{"compound": "RbICl4", "space_group": "C2/c, monoclinic", "method": "r²SCAN+rVV10", "electron density-of-states effective mass [m_0]": 6.82, "m*_e along the lightest axis [m_0]": 1.30, "largest principal value of the conduction-band effective mass tensor [m_0]": 8.94, "CB to CB+1 separation ΔE at the CBM k-point [eV]": 0.17, "m*_DOS,h [m_0]": 8.00, "hole effective mass in the lightest direction [m_0]": 2.95}